Simulation summary

amorphous mixed oxide of indium, gallium and zinc in the atomic proportions 4:1:1, Ga atom (bonded to 4 O; 3.82 Å from the defect) at an O vacancy (charge +2; the missing O was bonded to 3 In and 1 Ga; nearest metals In at 2.2 Å, In at 2.3 Å, In at 2.4 Å, Ga at 2.4 Å and In at 3.1 Å); r2SCAN meta-GGA (remark: such values missed their lab check; a learned potential made the glass; the sign means little, as η is near 1); C_Q (e²qQ/h) of ⁷¹Ga -21.5 MHz; quadrupole asymmetry parameter η 0.96
amorphous gallium-zinc oxide (1:5 Ga:Zn), Ga atom (bonded to 4 O; 3.99 Å from the defect) at an O vacancy holding one H (charge -1; as H on metal; the missing O was bonded to 1 Ga and 3 Zn; nearest metals Zn at 1.4 Å, Zn at 1.9 Å, Zn at 2.0 Å, Ga at 2.3 Å and Zn at 3.3 Å); HSE06 on r²SCAN geometries (remark: such values missed their lab check; a learned potential made the glass; it may ionize in a larger cell; metals trap two of the electrons, and in HSE06 such forms are almost never as stable as charge +1); C_Q (e²qQ/h) of ⁷¹Ga 30.2 MHz
amorphous In-Ga-Zn oxide (In:Ga:Zn = 2:1:1), Ga atom (bonded to 5 O; 3.91 Å from the defect) at an O vacancy holding one H (charge +1; as H on metal; the missing O was bonded to 4 In; nearest metals In at 2.0 Å, In at 2.3 Å, In at 2.5 Å, In at 2.7 Å and In at 3.6 Å); r2SCAN meta-GGA (remark: such values missed their lab check; a learned potential made the glass); C_Q (e²qQ/h) of ⁷¹Ga 9.7 MHz; quadrupole asymmetry parameter η 0.56
amorphous-phase InGaZnO4, Ga atom (bonded to 5 O at 1.86 to 2.27 Å), no defects, quench #8; r²SCAN with semicore states (remark: such values missed their lab check; a learned potential made the glass); C_Q (e²qQ/h) of ⁷¹Ga -21.2 MHz
amorphous-phase Ga2O3, Ga atom (bonded to 4 O at 1.82 to 1.85 Å), no defects, quench #3; LAK on r²SCAN geometries (remark: such values missed their lab check; a learned potential made the glass; the sign means little, as η is near 1); C_Q (e²qQ/h) of ⁷¹Ga -2.9 MHz
amorphous mixed oxide of indium, gallium and zinc in the atomic proportions 4:2:3, Ga atom (bonded to 4 O; 2.88 Å from the defect) at interstitial H (charge -1; as a hydroxyl; nearest metals In at 2.4 Å, In at 2.5 Å, Ga at 2.9 Å, Ga at 2.9 Å and In at 3.1 Å); HSE06 on r²SCAN geometries (remark: such values missed their lab check; a learned potential made the glass; it may ionize in a larger cell; metals trap two of the electrons, and in HSE06 such forms are almost never as stable as charge +1; includes a lasting rearrangement of the glass); C_Q (e²qQ/h) of ⁷¹Ga 22.7 MHz
amorphous In-Ga-Zn oxide (In:Ga:Zn = 2:1:2), Ga atom (bonded to 5 O at 1.90 to 1.99 Å), defect-free, quenched sample 4; r²SCAN with semicore states (remark: such values missed their lab check; a learned potential made the glass; the sign means little, as η is near 1); C_Q (e²qQ/h) of ⁷¹Ga 8.8 MHz
amorphous Ga-Zn oxide (Ga:Zn = 1:1), Ga atom (bonded to 4 O; 3.94 Å from the defect) at interstitial H (charge -1; as H on metal; nearest metals Zn at 1.7 Å, Zn at 1.9 Å, Ga at 2.4 Å, Ga at 3.2 Å and Zn at 3.3 Å); HSE06 on r²SCAN geometries (remark: such values missed their lab check; a learned potential made the glass; usually not the lowest form at this charge); C_Q (e²qQ/h) of ⁷¹Ga -21.2 MHz
amorphous mixed oxide of indium, gallium and zinc in the atomic proportions 1:2:1, Ga atom (bonded to 4 O; 3.16 Å from the defect) at an O vacancy holding one H (charge -1; as H on metal; the missing O was bonded to 1 In, 1 Ga and 1 Zn; nearest metals In at 2.0 Å, Zn at 2.1 Å, Ga at 2.6 Å, Ga at 3.2 Å and Zn at 3.5 Å); r2SCAN meta-GGA (remark: such values missed their lab check; a learned potential made the glass; metals trap two of the electrons, and in HSE06 such forms are almost never as stable as charge +1; includes a lasting rearrangement of the glass; the sign means little, as η is near 1); C_Q (e²qQ/h) of ⁷¹Ga -22.1 MHz; quadrupole asymmetry parameter η 0.93
amorphous mixed oxide of indium, gallium and zinc in the atomic proportions 1:1:2, Ga atom (bonded to 5 O; 3.54 Å from the defect) at interstitial H (charge -1; as a hydroxyl; nearest metals Zn at 2.5 Å, In at 2.6 Å, Zn at 2.6 Å, Zn at 2.9 Å and Zn at 3.0 Å); r2SCAN meta-GGA (remark: such values missed their lab check; a learned potential made the glass; it may ionize in a larger cell; metals trap two of the electrons, and in HSE06 such forms are almost never as stable as charge +1; includes a lasting rearrangement of the glass); C_Q (e²qQ/h) of ⁷¹Ga 20.8 MHz; quadrupole asymmetry parameter η 0.08
amorphous gallium-zinc oxide (5:1 Ga:Zn), Ga atom (bonded to 4 O; 3.48 Å from the defect) at interstitial H (charge -1; as H on metal; nearest metals Ga at 1.5 Å, Ga at 1.8 Å, Ga at 3.0 Å, Ga at 3.1 Å and Ga at 3.2 Å); r2SCAN meta-GGA (remark: such values missed their lab check; a learned potential made the glass; usually not the lowest form at this charge); C_Q (e²qQ/h) of ⁷¹Ga 13.7 MHz; quadrupole asymmetry parameter η 0.49
amorphous mixed oxide of indium, gallium and zinc in the atomic proportions 1:4:1, Ga atom (bonded to 4 O; 3.56 Å from the defect) at interstitial H (charge -1; as a hydroxyl; nearest metals Ga at 2.4 Å, Ga at 2.4 Å, Ga at 2.5 Å, In at 2.7 Å and In at 2.9 Å); LAK on r²SCAN geometries (remark: such values missed their lab check; a learned potential made the glass; metals trap two of the electrons, and in HSE06 such forms are almost never as stable as charge +1; includes a lasting rearrangement of the glass); C_Q (e²qQ/h) of ⁷¹Ga 22.4 MHz
amorphous mixed oxide of indium, gallium and zinc in the atomic proportions 2:3:1, Ga atom (with a share of the trapped electrons; neighbours O at 1.82, 1.91 and 1.92 Å; nearest metal In at 2.69 Å; 1.37 Å from the defect) at an O vacancy (charge 0; the missing O was bonded to 1 In, 1 Ga and 1 Zn; nearest metals Ga at 1.4 Å, Zn at 2.0 Å, In at 2.0 Å, In at 3.3 Å and Zn at 3.4 Å); r2SCAN meta-GGA (remark: such values missed their lab check; a learned potential made the glass); C_Q (e²qQ/h) of ⁷¹Ga 26.4 MHz; quadrupole asymmetry parameter η 0.49
amorphous indium-gallium oxide (1:2 In:Ga), Ga atom (bonded to 4 O; 3.03 Å from the defect) at an O vacancy (charge +2; the missing O was bonded to 2 In and 1 Ga; nearest metals Ga at 2.1 Å, In at 2.4 Å, In at 2.7 Å, Ga at 3.0 Å and Ga at 3.4 Å); r2SCAN meta-GGA (remark: such values missed their lab check; a learned potential made the glass); C_Q (e²qQ/h) of ⁷¹Ga 10.5 MHz; quadrupole asymmetry parameter η 0.72
amorphous Ga-Zn oxide (Ga:Zn = 1:2), Ga atom (bonded to 4 O; 3.32 Å from the defect) at interstitial H (charge -1; as H on metal; nearest metals Zn at 1.6 Å, Zn at 1.8 Å, Zn at 2.8 Å, Zn at 3.2 Å and Ga at 3.3 Å); LAK on r²SCAN geometries (remark: such values missed their lab check; a learned potential made the glass; usually not the lowest form at this charge; includes a lasting rearrangement of the glass); C_Q (e²qQ/h) of ⁷¹Ga 23.2 MHz
amorphous indium-gallium oxide (2:1 In:Ga), Ga atom (bonded to 4 O; 1.93 Å from the defect) at an O vacancy (charge 0; the missing O was bonded to 2 In and 1 Ga; nearest metals In at 1.5 Å, In at 1.8 Å, Ga at 1.9 Å, Ga at 3.5 Å and In at 3.6 Å); LAK on r²SCAN geometries (remark: such values missed their lab check; a learned potential made the glass); C_Q (e²qQ/h) of ⁷¹Ga 22.7 MHz
amorphous In-Ga-Zn oxide (In:Ga:Zn = 1:3:2), Ga atom (bonded to 4 O; 2.45 Å from the defect) at interstitial H (charge -1; as H on metal; nearest metals Ga at 1.6 Å, Ga at 2.5 Å, Zn at 2.8 Å, Zn at 2.9 Å and Zn at 3.4 Å); LAK on r²SCAN geometries (remark: such values missed their lab check; a learned potential made the glass; usually not the lowest form at this charge; includes a lasting rearrangement of the glass); C_Q (e²qQ/h) of ⁷¹Ga 13.7 MHz
amorphous In-Ga-Zn oxide (In:Ga:Zn = 5:1:3), Ga atom (bonded to 4 O at 1.84 to 1.85 Å), defect-free, quenched sample 1; r²SCAN with semicore states (remark: such values missed their lab check; a learned potential made the glass); C_Q (e²qQ/h) of ⁷¹Ga 19.4 MHz
amorphous mixed oxide of indium, gallium and zinc in the atomic proportions 1:3:6, Ga atom (with a share of the trapped electrons; neighbours O at 1.88, 1.93 and 1.97 Å; nearest metal Zn at 2.97 Å; 1.75 Å from the defect) at an O vacancy (charge 0; the missing O was bonded to 1 In, 1 Ga and 1 Zn; nearest metals Ga at 1.7 Å, In at 1.8 Å, Zn at 2.5 Å, Zn at 3.3 Å and Zn at 3.5 Å); r2SCAN meta-GGA (remark: such values missed their lab check; a learned potential made the glass; the sign means little, as η is near 1); C_Q (e²qQ/h) of ⁷¹Ga 16.5 MHz; quadrupole asymmetry parameter η 0.90
amorphous indium-gallium oxide (1:5 In:Ga), Ga atom (bonded to 5 O; 2.55 Å from the defect) at interstitial H (charge +1; as a hydroxyl; nearest metals Ga at 2.3 Å, Ga at 2.6 Å, Ga at 2.6 Å, Ga at 2.7 Å and Ga at 2.9 Å); LAK on r²SCAN geometries (remark: such values missed their lab check; a learned potential made the glass; the sign means little, as η is near 1); C_Q (e²qQ/h) of ⁷¹Ga 11.4 MHz
amorphous In-Ga-Zn oxide (In:Ga:Zn = 3:2:1), Ga atom (bonded to 4 O; 2.76 Å from the defect) at an O vacancy (charge +2; the missing O was bonded to 3 In and 1 Ga; nearest metals In at 2.1 Å, In at 2.5 Å, In at 2.5 Å, Ga at 2.8 Å and Ga at 3.7 Å); LAK on r²SCAN geometries (remark: such values missed their lab check; a learned potential made the glass); C_Q (e²qQ/h) of ⁷¹Ga -26.2 MHz
amorphous indium-gallium oxide (1:1 In:Ga), Ga atom (bonded to 5 O; 2.66 Å from the defect) at an O vacancy holding one H (charge +1; as H on metal; the missing O was bonded to 2 In and 2 Ga; nearest metals In at 2.2 Å, Ga at 2.4 Å, Ga at 2.4 Å, In at 2.8 Å and Ga at 3.4 Å); HSE06 on r²SCAN geometries (remark: such values missed their lab check; a learned potential made the glass; the sign means little, as η is near 1); C_Q (e²qQ/h) of ⁷¹Ga 14.0 MHz